First-principles data

| crystal | symmetry | system | theory | strain energy per atom [meV per atom] | mean biaxial stress (tension positive) [GPa] |
|---|---|---|---|---|---|
| FePtPdNi | Pmmm | -1.2% biaxial strain in the (001) plane | MACE-MPA-0 (machine-learned potential) | 3.214 | -3.280 |